1. orthorhombic Sc₂Si₃ in Fdd2, (100) facet, 9.0 Å slab: MS1 density of states within about 0.2 eV of the Fermi level 0.511 states/eV per atom
2. trigonal Sn₂GeS₂Se₄ in P3m1, Ga incorporated on the Sn sublattice (next to 3 S and 3 Se), 1 in every 8 substituted: PET-OMat-S+D3(BJ) (machine-learned potential) (remark: doubtful: it relaxed to a cell whose proportions differ from the given one's by over 8%) substitution energy 0.4 eV
3. monoclinic Pt₄Ti₃Si₄ in C2/m, neutral Pt-site vacancy, 33-site supercell, all Δμ = 0 relative to the elemental phases: HSE06 (remark: doubtful: it includes the strain energy of another functional's geometry) defect formation energy 2.6 eV
4. monoclinic CrNb₅CN₅ in Pm, Hf incorporated on the Nb sublattice (site 2 of 5), 1 in every 10 substituted: PBEsol (remark: not the ground state) substitution energy -1.1 eV